gas-phase reaction AlI3 + H2O → AlI2(OH) + HI by PBE0-D3(BJ) → imaginary frequency of the transition state (absolute value) 257 cm^-1, R_TS(O-H) for bond breaking 1.749 Å, R_TS(Al-I) for bond breaking 2.914 Å, d(I-H) of the forming bond in the transition state 1.673 Å, d(Al-O) of the forming bond in the transition state 1.734 Å
the gas-phase reaction AsEt3 → AsHEt2 + C2H4 by PBE0-D3(BJ) → imaginary frequency of the transition state (absolute value) 1097 cm^-1, R_TS(C-H) for bond breaking 1.381 Å, R_TS(As-C) for bond breaking 2.655 Å, d(As-H) of the forming bond in the transition state 1.789 Å
gas-phase reaction MoCl4(PMe3)2 + NH3 → MoCl3(NH2)(PMe3)2 + HCl by PBE0-D3(BJ) → imaginary frequency of the transition state (absolute value) 115 cm^-1, R_TS(N-H) for bond breaking 1.625 Å, R_TS(Mo-Cl) for bond breaking 4.210 Å, d(Cl-H) of the forming bond in the transition state 1.373 Å, d(Mo-N) of the forming bond in the transition state 2.000 Å
gas-phase reaction B(NEtMe)3 → BH(NEtMe)2 + MeN=CHMe by PBE0-D3(BJ) → imaginary frequency of the transition state (absolute value) 560 cm^-1, R_TS(C-H) for bond breaking 1.766 Å, R_TS(B-N) for bond breaking 1.729 Å, d(B-H) of the forming bond in the transition state 1.310 Å